## SiF₃(GeH₃) + H₂O reaction yielding SiF₃(OH) + GeH₄ in water, 1 mol dm⁻³ in pure water, undissociated forms, no explicit solvent
LC-ωPBE-D3(BJ)/SMD//B3LYP-D4 results
remark: checked against only a few measurements
Gibbs free energy of reaction at 25 °C: -93.2 kJ mol⁻¹

## H₂O + Si(OH)(OSiH₃)₂(NHSiH₃) reaction yielding SiH₃(NH₂) + Si(OH)₂(OSiH₃)₂ in water, 1 mol dm⁻³ in pure water, undissociated forms, no explicit solvent
DLPNO-CCSD(T)/CBS//B3LYP-D4 plus ωB97M-V/SMD solvation results
remark: checked against only a few measurements
Gibbs free energy of reaction at 25 °C: -35.6 kJ mol⁻¹

## SiF₃(CH₃) + HF reaction yielding CH₄ + SiF₄ in water, 1 mol dm⁻³ in pure water, undissociated forms, no explicit solvent
ωB97M-V/SMD//B3LYP-D4 results
remark: checked against only a few measurements; the continuum hydrates HF too weakly
Gibbs free energy of reaction at 25 °C: -93.1 kJ mol⁻¹
electronic energy difference ΔEel (products minus reactants): -92.0 kJ mol⁻¹

## the aqueous reaction HCl + Si(OH)(SiH3)3 → SiCl(OH)(SiH3)2 + SiH4, undissociated molecules at 1 mol/L in pure water, no explicit solvent
LC-ωPBE-D3(BJ)/SMD//B3LYP-D4 results
remark: checked against only a few measurements
Gibbs free energy of reaction at 25 °C: -92.4 kJ mol⁻¹

## the aqueous reaction Si(OH)(NH2)2(OSiH3) + H2O → Si(OH)2(NH2)2 + SiH3(OH), undissociated molecules at 1 mol/L in pure water, no explicit solvent
PBE0-D3(BJ)/SMD//B3LYP-D4 results
remark: checked against only a few measurements
Gibbs free energy of reaction at 25 °C: 7.1 kJ mol⁻¹

## Si(OH)₃(CH₃) + S(O)₂(OH)(OOH) reaction yielding Si(OH)₃(OCH₃) + H₂SO₄ in water, 1 mol dm⁻³ in pure water, undissociated forms, no explicit solvent
PBE0-D3(BJ)/SMD//B3LYP-D4 results
remark: checked against only a few measurements
Gibbs free energy of reaction at 25 °C: -342.1 kJ mol⁻¹

## aqueous reaction H13FSi9 (SMILES F[Si]12[SiH2][SiH]3[SiH2][SiH]([SiH2][SiH]1[SiH2]3)[SiH2]2) + H2O2 → H13FOSi9 (SMILES F[Si]12O[SiH]3[SiH2][SiH]([SiH2][SiH]([SiH2]3)[SiH2]1)[SiH2]2) + H2O, 1 mol dm⁻³ in pure water, undissociated forms, no explicit solvent
DLPNO-CCSD(T)/CBS//B3LYP-D4 plus ωB97M-V/SMD solvation results
remark: checked against only a few measurements
Gibbs free energy of reaction at 25 °C: -512.7 kJ mol⁻¹

## aqueous reaction H2O2 + H16GeSi9 (SMILES [SiH2]1[SiH]2[SiH2][SiH]3[SiH2][SiH]1[SiH2][SiH]([SiH2]2)[GeH2]3) → H2O + H16GeOSi9 (SMILES [O]1[GeH2][SiH]2[SiH2][SiH]3[SiH2][SiH]1[SiH2][SiH]([SiH2]3)[SiH2]2), 1 mol dm⁻³ in pure water, undissociated forms, no explicit solvent
PBE0-D3(BJ)/SMD//B3LYP-D4 results
remark: checked against only a few measurements
Gibbs free energy of reaction at 25 °C: -371.4 kJ mol⁻¹

## aqueous reaction HCl + [Si(OH)3(OGa(OH)3)]⁻ → Si(OH)4 + [GaCl(OH)3]⁻, 1 mol dm⁻³ in pure water, undissociated forms, no explicit solvent
ωB97M-V/SMD//B3LYP-D4 results
remark: checked against only a few measurements
Gibbs free energy of reaction at 25 °C: -58.6 kJ mol⁻¹
electronic energy difference ΔEel (products minus reactants): -48.5 kJ mol⁻¹

## the aqueous reaction HF + Si(OH)3(OBF2) → BF3 + Si(OH)4, undissociated molecules at 1 mol/L in pure water, no explicit solvent
DLPNO-CCSD(T)/CBS//B3LYP-D4 plus ωB97M-V/SMD solvation results
remark: ωB97M-V favors borates' fluorination far too much, to judge by measurements; the continuum hydrates HF too weakly
Gibbs free energy of reaction at 25 °C: -12.9 kJ mol⁻¹

## HF + Si(OH)(OSiH₃)₃ reaction yielding SiH₃(OH) + SiF(OH)(OSiH₃)₂ in water, 1 mol dm⁻³ in pure water, undissociated forms, no explicit solvent
PBE0-D3(BJ)/SMD//B3LYP-D4 results
remark: checked against only a few measurements; the continuum hydrates HF too weakly
Gibbs free energy of reaction at 25 °C: -24.5 kJ mol⁻¹

## HF + SiF(CH₂SiH₃)₃ reaction yielding SiH₃(CH₃) + SiF₂(CH₂SiH₃)₂ in water, 1 mol dm⁻³ in pure water, undissociated forms, no explicit solvent
ωB97M-V/C-PCM//B3LYP-D4 results
remark: checked against only a few measurements
Gibbs free energy of reaction at 25 °C: -134.6 kJ mol⁻¹

## transformation of Si(NH₂)₂(OSiH₃)(NHSiH₃) plus H₃PO₄ into SiH₃(NH₂) plus Si(NH₂)₂(OSiH₃)(OP(O)(OH)₂) under aqueous conditions, 1 mol dm⁻³ in pure water, undissociated forms, no explicit solvent
ωB97M-V/C-PCM//B3LYP-D4 results
remark: checked against only a few measurements
Gibbs free energy of reaction at 25 °C: -49.7 kJ mol⁻¹

## aqueous reaction CH3C(O)OOH + H15FSi10 (SMILES F[SiH]1[SiH]2[SiH2][SiH]3[SiH2][SiH]([SiH2]2)[SiH2][SiH]1[SiH2]3) → CH3COOH + H15FOSi10 (SMILES F[SiH]1O[SiH]2[SiH2][SiH]3[SiH2][SiH]([SiH2]2)[SiH2][SiH]1[SiH2]3), 1 mol dm⁻³ in pure water, undissociated forms, no explicit solvent
r2SCAN-D4/SMD//B3LYP-D4 results
remark: checked against only a few measurements
Gibbs free energy of reaction at 25 °C: -483.5 kJ mol⁻¹

## reaction of Nb(O)(OH)₂(ONb(O)(OH)₂) with H₂O₂ in water to yield Nb(O)(OH)₃ and Nb(O)(OH)₂(OOH), 1 mol dm⁻³ in pure water, undissociated forms, no explicit solvent
PBE0-D3(BJ)/SMD//B3LYP-D4 results
remark: checked against only a few measurements
Gibbs free energy of reaction at 25 °C: 19.6 kJ mol⁻¹

## the aqueous reaction HCl + [Si(OH)3(OAl(OH)3)]⁻ → Si(OH)4 + [AlCl(OH)3]⁻, undissociated molecules at 1 mol/L in pure water, no explicit solvent
LC-ωPBE-D3(BJ)/SMD//B3LYP-D4 results
remark: checked against only a few measurements
Gibbs free energy of reaction at 25 °C: -28.0 kJ mol⁻¹

## HCl + In(OH)₂(PH₂)(H₂O) reaction yielding PH₃ + InCl(OH)₂(H₂O) in water, 1 mol dm⁻³ in pure water, undissociated forms, no explicit solvent
ωB97M-V/SMD//B3LYP-D4 results
remark: checked against only a few measurements
Gibbs free energy of reaction at 25 °C: -66.9 kJ mol⁻¹
electronic energy difference ΔEel (products minus reactants): -64.8 kJ mol⁻¹

## SiF(SiH₃)₃ + H₂O reaction yielding HF + Si(OH)(SiH₃)₃ in water, 1 mol dm⁻³ in pure water, undissociated forms, no explicit solvent
ωB97M-V/SMD//B3LYP-D4 results
remark: checked against only a few measurements; the continuum hydrates HF too weakly
Gibbs free energy of reaction at 25 °C: 31.5 kJ mol⁻¹
electronic energy difference ΔEel (products minus reactants): 39.8 kJ mol⁻¹

## HF + SiF₂(NHSiH₃)₂ reaction yielding SiF₃(NHSiH₃) + SiH₃(NH₂) in water, 1 mol dm⁻³ in pure water, undissociated forms, no explicit solvent
LC-ωPBE-D3(BJ)/SMD//B3LYP-D4 results
remark: checked against only a few measurements; the continuum hydrates HF too weakly
Gibbs free energy of reaction at 25 °C: -46.9 kJ mol⁻¹

## aqueous reaction CH3C(O)OOH + H16Si10 (SMILES [SiH2]1[SiH]2[SiH2][SiH]3[SiH2][SiH]1[SiH2][SiH]([SiH2]2)[SiH2]3) → CH3COOH + H16OSi10 (SMILES O1[SiH2][SiH]2[SiH2][SiH]3[SiH2][SiH]1[SiH2][SiH]([SiH2]2)[SiH2]3), 1 mol dm⁻³ in pure water, undissociated forms, no explicit solvent
DLPNO-CCSD(T)/CBS//B3LYP-D4 plus ωB97M-V/SMD solvation results
remark: checked against only a few measurements
Gibbs free energy of reaction at 25 °C: -468.9 kJ mol⁻¹

## solution-phase reaction H₂SO₄ + Ge(OH)₃(OGe(OH)₃) = S(O)₂(OH)(OGe(OH)₃) + Ge(OH)₄ (forward direction, solvent: water), 1 mol dm⁻³ in pure water, undissociated forms, no explicit solvent
r2SCAN-D4/SMD//B3LYP-D4 results
remark: checked against only a few measurements
Gibbs free energy of reaction at 25 °C: -1.1 kJ mol⁻¹

## H₂O₂ + GeH₂(GeH₃)₂ reaction yielding H₂O + GeH(OH)(GeH₃)₂ in water, 1 mol dm⁻³ in pure water, undissociated forms, no explicit solvent
r2SCAN-D4/SMD//B3LYP-D4 results
remark: checked against only a few measurements
Gibbs free energy of reaction at 25 °C: -348.1 kJ mol⁻¹

## HF + Si(OH)(GeH₃)(SiH₃)₂ reaction yielding SiF(OH)(GeH₃)(SiH₃) + SiH₄ in water, 1 mol dm⁻³ in pure water, undissociated forms, no explicit solvent
DLPNO-CCSD(T)/CBS//B3LYP-D4 plus ωB97M-V/SMD solvation results
remark: checked against only a few measurements; the continuum hydrates HF too weakly
Gibbs free energy of reaction at 25 °C: -128.2 kJ mol⁻¹

## H₂O + GeH(GeH₃)(SiH₃)₂ reaction yielding GeH(OH)(GeH₃)(SiH₃) + SiH₄ in water, 1 mol dm⁻³ in pure water, undissociated forms, no explicit solvent
ωB97M-V/C-PCM//B3LYP-D4 results
remark: checked against only a few measurements
Gibbs free energy of reaction at 25 °C: 4.3 kJ mol⁻¹